formula & symmetry & method & result \\
\hline
CaIrSiO5 & C2/c & r²SCAN & heat of formation -2.34 eV per atom \\
tetragonal LaMnNiSi$_2$ & I-4m2, no. 119 & r²SCAN & magnetic moment per atom 0.80 μB per atom \\
hexagonal Rb$_4$MnSe$_3$ & P6$_3$/mmc, no. 194 & r²SCAN & largest local moment 4.16 μB; spontaneous magnetization 0.00 T; FM stabilisation energy against the most favourable competing order -1 meV per magnetic atom \\
cubic CuFeCr$_4$Se$_8$ & F-43m, no. 216 & r2SCAN linear response, Monte Carlo & linear-response Curie temperature T$_C$ 288 K \\
tetragonal ThTe$_2$ (thorium ditelluride) & I4$_1$/amd, no. 141 & r2SCAN+rVV10 & volumetric mass density 6.32 g/cm3; cohesive energy E$_c$ 5.05 eV per atom \\
tetragonal CaSO$_4$ (calcium sulphate) & I4$_1$/a, no. 88 & r2SCAN+U & calculated E$_g$ 6.84 eV \\
LaTh2PS4 & Pna21 & r2SCAN+rVV10 & volume per atom 23.9 Å³/atom \\
orthorhombic ClF$_3$ (chlorine trifluoride) & Pnma, no. 62 & diffusion Monte Carlo on cohesion (with LDA's fixed nodes, against r2SCAN+rVV10) & DMC correction to E$_{coh}$ -0.33 eV per atom \\